Calculated properties

rev-vdW-DF2 run on α-cristobalite SiO2(101) surface with 4.9 single silanol groups per nm², band of the Si-O stretch of OH bonded to Si (2 modes per cell) at the reacting site before the step O-Ru(C5H5)* + H2O → O-Ru(OH)* + CpH (earlier: RuCp2 binds at O-H and loses Cp as CpH), 1.6 nm² surface cell (remark: not checked against measurements) finished: infrared intensity per cell for polarization perpendicular to the surface = 110 km/mol